Calculated properties

transition-state theory on HSE06-D3(BJ)//r²SCAN+rVV10 gives the reaction Mo(CO)6 → Mo(CO)5* + CO on methylated amorphous SiO2 with 2.8 Si-CH3/nm² and 1.4 OH/nm² (model of SiOCH) (cell footprint 1.45 nm², gas pressure set to 10 Pa) (remark: r2SCAN+rVV10 missed its lab check on sticking probabilities; one patch of a glass that a learned potential made; the slab may have a lower form) a lg(r_net / s⁻¹) per site, competing pathways excluded, T = 150 °C of -7.8, a lg(r_net / s⁻¹) per site, competing pathways excluded, T = 250 °C of -6.2, a lg(r_net / s⁻¹) per site, competing pathways excluded, T = 350 °C of -5.1 and a lg(r_net / s⁻¹) per site, competing pathways excluded, T = 450 °C of -4.3.

HSE06 on r²SCAN geometries gives GaAs (F-43m) with Se on 3.7% of the As sites (8.1×10²⁰ cm⁻³) (periodic array of neutral dopants, at the undoped r2SCAN lattice, no spin-orbit coupling) (remark: not checked against measurements) a rigid-band Fermi level above the CBM of the pristine host at the same electron density of 0.765 eV and a rigid-band density of states at the Fermi level of the undoped host at the same electron concentration of 5.6e+21 per eV per cm³.

HISS predicts that the O2 interstitial in amorphous InGaZnO4 (site by a void, relaxed structure for q = 0: triplet O2, zero metal coordination on each O) (remark: a learned potential made the glass; not checked against measurements, and a related check on crystals missed; one site in one model; includes a lasting rearrangement of the glass) has a (0/2−) defect level below the bottom of the conduction band of 0.83 eV, a (0/−) defect level below the bottom of the conduction band of 0.86 eV and a (−/2−) defect level below the bottom of the conduction band of 0.80 eV.

r²SCAN+rVV10 predicts that wurtzite AlN with Si on 6.25% of the cation sites and compensating vacancies on 2.08% of the cation sites ((0001) film at +2% biaxial strain, one quasi-random Al44Si3N48 cell, single domain) has an electronic (clamped-ion) part of the piezoelectric coefficient e33 of -0.33 C/m2, an ionic contribution to the piezoelectric coefficient e33 of 2.24 C/m2 and a clamped-ion component C33 of the elastic tensor of 441 GPa.

HSE06-D3(BJ)//r²SCAN+rVV10 gives the reaction SiCl3* → SiCl2* + Cl* (decomposition of an adsorbed fragment; the group's Cl moves to a surface Si atom that is two bonds from its site, and its Si atom bonds to a surface Si atom that is two bonds from its site) at the two atoms of one dimer (Si-SiCl3 and Si-Cl) on otherwise unpassivated Si(001)-(2×1) (in-plane supercell area 2.36 nm²) (remark: not checked against measurements; a state with two lone dangling bonds may have a lower, spin-polarized form) an energy of the products relative to the reactants of -0.56 eV.

PBE0-D3(BJ)//ωB97X-D3(BJ) predicts that the reaction SnHBr(g) + e⁻ → SnH⁺(g) + Br⁻(g) + e⁻ (remark: not checked against measurements) has a thermodynamic energy threshold E_thr at 0 K of 7.43 eV.

RPBE gives O_i at the asymmetric 22° GB (10 -9 -1 7)/(5 -11 6 7), hcp Ru (position 2 in the MLIP stability order of 136 sites (most stable = 1), coverage of 0.84 solute atoms per nm²) (remark: not checked against measurements) a solute segregation energy with respect to the most stable solute site in bulk Ru (negative for attraction) of -2.31 eV.

scalar-relativistic r²SCAN gives an isolated pair of neutral K atoms (lowest electronic state found, relative to the separate atoms) (remark: not checked against measurements) an interatomic potential energy U(r) at r = 0.5 Å of 841.9 eV, an interatomic potential energy U(r) at r = 0.6 Å of 516.7 eV, an interatomic potential energy U(r) at r = 0.7 Å of 338.2 eV, an interatomic potential energy U(r) at r = 0.8 Å of 218.6 eV, an interatomic potential energy U(r) at r = 0.9 Å of 141.7 eV and an interatomic potential energy U(r) at r = 1 Å of 96.05 eV.

transition-state theory on rev-vdW-DF2//r²SCAN+rVV10 gives the reaction Ru(tmm)(CO)3 → Ru(tmm)(CO)2* + CO (Ru(tmm)(CO)3 = tricarbonyl(trimethylenemethane)ruthenium) at a full inhibitor layer of hexafluoroacetylacetone (enol) (bound by Hhfac + NH2* → C5HO2F6* + NH3; 1.7 per nm²) on amorphous Si3N4 with surface densities of 4.3 NH2 and 4.3 NH per nm² (cell footprint 1.16 nm², gas pressure set to 10 Pa) (remark: not checked against measurements; an unconfirmed saddle; its edge-sharing tetrahedra may be unusually reactive; one patch of a glass that a learned potential made; the slab has a lower form; with estimated vibrations) a lg(r_net / s⁻¹) per site, competing pathways excluded, T = 150 °C of -26.6, a lg(r_net / s⁻¹) per site, competing pathways excluded, T = 250 °C of -21.5 and a lg(r_net / s⁻¹) per site, competing pathways excluded, T = 350 °C of -18.1.

scalar-relativistic CCSD(T) gives a pair of neutral C and F atoms in vacuum (lowest-energy state found, with respect to the isolated atoms) (remark: not checked against measurements) an interatomic potential energy U(r) at r = 0.25 Å of 840.2 eV, an interatomic potential energy U(r) at r = 0.3 Å of 584.2 eV, an interatomic potential energy U(r) at r = 0.35 Å of 421.9 eV, an interatomic potential energy U(r) at r = 0.4 Å of 302.2 eV, an interatomic potential energy U(r) at r = 0.45 Å of 214.6 eV and an interatomic potential energy U(r) at r = 0.5 Å of 151.2 eV.

scalar-relativistic CCSD(T) predicts that a pair of neutral Cl and Lu atoms in vacuum (lowest-energy state found, with respect to the isolated atoms) (remark: not checked against measurements) has an interatomic potential energy U(r) at r = 0.45 Å of 2311.6 eV, an interatomic potential energy U(r) at r = 0.5 Å of 1651.6 eV, an interatomic potential energy U(r) at r = 0.6 Å of 894.3 eV, an interatomic potential energy U(r) at r = 0.7 Å of 525.4 eV, an interatomic potential energy U(r) at r = 0.8 Å of 324.1 eV and an interatomic potential energy U(r) at r = 0.9 Å of 202.6 eV.

HSE06-D3(BJ)//r²SCAN+rVV10 gives the reaction Si-H* + MoO2Cl2 → Si-MoO2Cl* + HCl on (0001) face of 4H-SiC with a single hydrogen atom on every outermost silicon (in-plane cell area 0.98 nm²) (remark: r2SCAN+rVV10 missed its lab check on barriers; a lower path may exist; on the hexagonally stacked one of this polytype's two terraces) a transition-state energy relative to the adsorbed state of 2.52 eV and a saddle-point energy relative to the isolated reactants of 2.02 eV.

rev-vdW-DF2 gives an adlayer of C6H6 on Al-terminated Al3Ti(110) (1.4 nm² cell) a surface work function at 0.7 adsorbates/nm² of 4.00 eV, a mean net charge per adsorbate from Bader analysis, coverage 0.7 per nm² of -0.04 e, a surface work function at 1.4 adsorbates/nm² of 3.85 eV, a mean net charge per adsorbate from Bader analysis, coverage 1.4 per nm² of -0.05 e, a surface work function at 2.1 adsorbates/nm² of 3.83 eV and a mean net charge per adsorbate from Bader analysis, coverage 2.1 per nm² of -0.06 e.

rev-vdW-DF2 gives AlHF2 adsorbed on the Al/Rh termination of RhAl(110) a shortest adsorbate-to-substrate Al–Rh bond distance of 2.48 angstrom, a nearest-neighbor distance from adsorbate Al to surface Al of 2.73 angstrom, a shortest adsorbate-to-substrate F–Al bond distance of 1.93 angstrom, a shortest adsorbate-to-substrate H–Rh bond distance of 1.65 angstrom, a r_max(Al–F), adsorbate-internal bonds of 1.81 angstrom and an adsorbate Al–H bond length of 2.01 angstrom.

PBEsol on r²SCAN geometries predicts that Pb on Re's site at the I2 stacking fault on (0001) in Re (rhenium) [P63/mmc] (remark: not checked against measurements; the reference site may not be converged) has a segregation energy at the site closest to the fault plane (negative = bound) of -0.109 eV.

HSE06-D3(BJ)//r²SCAN+rVV10 predicts that the reaction Mo(NtBu)2(NMe2)* + H2 → MoH(NtBu)2* + HNMe2 on AlN(0001), with NH2 on three in four of the top Al atoms and NH3 on the rest, carrying the product of N-H* + Mo(NtBu)2(NMe2)2 → N-Mo(NtBu)2(NMe2)* + HNMe2 (in-plane cell area 1.00 nm²) (remark: not checked against measurements; the adsorbed and transition states count from slightly different forms of the surface; the polar slab has an unscreened field; the precursor's own reaction is doubtful; the reference surface relaxed to a lower form) has a transition-state energy relative to the adsorbed state of 1.78 eV.

RPBE//r²SCAN+rVV10 predicts that the reaction Ge-H* + Sn(NMe2)4 → Ge-Sn(NMe2)3* + HNMe2 (ligand exchange on a hydrogen-ended surface) on dimerized Ge(100)-(2×1), θ(H) = 1 ML, one H on every dimer atom (in-plane supercell area 1.28 nm²) (remark: not checked against measurements) has an adsorption energy of the reactant before it reacts (negative values mean binding) of 0.68 eV, a reaction energy ΔE, separated reactants → separated products of -0.54 eV, an E(adsorbed products) − E(separated reactants), before desorption of 0.25 eV and a desorption energy of the volatile product of -0.79 eV.

optB88-vdW//rev-vdW-DF2 gives EtCpH adsorbed on Ni/Si-terminated NiSi(111) (EtCpH: 1-ethylcyclopentadiene) (remark: the same calculation in rev-vdW-DF2 missed its lab check) an adsorption energy ΔE_ads (exothermic negative) of -2.02 eV and a formation energy (reference species: CH4(g), H2(g)) of 5.06 eV.

DFT-r2SCAN gives a substitutional C impurity at the Al site paired with a substitutional C impurity at the O site in sapphire (aluminum oxide) (q = +3) an average Bader charge of 2 O atoms 1.9 Å from the defect center of -1.41 e, an average Bader charge of 2 O atoms 2.0 Å from the defect center of -1.41 e, a Bader partial charge q on one aluminum atom lying 2.4 Å from the defect center of 2.49 e, a Bader partial charge q on one oxygen atom lying 2.5 Å from the defect center of -1.37 e, a Bader partial charge q on one oxygen atom lying 2.8 Å from the defect center of -1.68 e and an average Bader charge of 2 Al atoms 2.9 Å from the defect center of 2.50 e.

CCSD(T)//PBE0-D3(BJ) predicts that the gas-phase reaction Li(OMe) → LiH + HCHO (remark: not checked against measurements; the saddle lies below the separated products) has a one-step activation enthalpy at 298 K of 166.3 kJ/mol.

RPBE//rev-vdW-DF2 gives atomic C coadsorbed with 6.0 preadsorbed N atoms per nm² on Rh(111) (slab cell with a surface area of 1.01 nm²) (remark: the same calculation in rev-vdW-DF2 missed its lab check on clean surfaces; the layer has a lower arrangement that the search missed) a formation energy (reference species: CH4(g), H2(g)) of 2.57 eV and a ΔE_ads relative to the clean surface (positive = weaker adsorption) of 0.80 eV.

rev-vdW-DF2 gives an ordered monolayer of the phosphonic acid C12H11O3P (R-PO(OH)2 → RPO3H* + ½ H2, R = biphenyl-4-yl) on clean copper (100) surface (remark: this kind of calculation missed its lab check; at one density or more, a proton has passed between the heads, so the equation gives their average form) a most favourable monolayer density in terms of energy per molecule (of 3.94, 4.51 and 5.26) of 3.94 molecules/nm².

DD-PBE0 on r²SCAN+rVV10 geometries predicts that rutile TiO2 with 4 interstitial H and 1 Ti vacancy in 8 formula units (energetically preferred among sampled configurations, mechanically free, P1 structure) (remark: not checked against measurements) has a calculated band gap Eg of 3.74 eV.

rev-vdW-DF2 predicts that Ti(CH3NCH2)(N(CH3)2)2Cp adsorbed on N/Ti-terminated TiN(100) has a shortest adsorbate-to-substrate Ti–N bond distance of 2.08 angstrom, a nearest-neighbor distance from adsorbate Ti to surface Ti of 3.01 angstrom, a shortest adsorbate-to-substrate C–Ti bond distance of 2.37 angstrom, a shortest adsorbate-to-substrate N–Ti bond distance of 2.17 angstrom, a r_max(Ti–C), adsorbate-internal bonds of 2.38 angstrom and a r_max(Ti–N), adsorbate-internal bonds of 2.33 angstrom.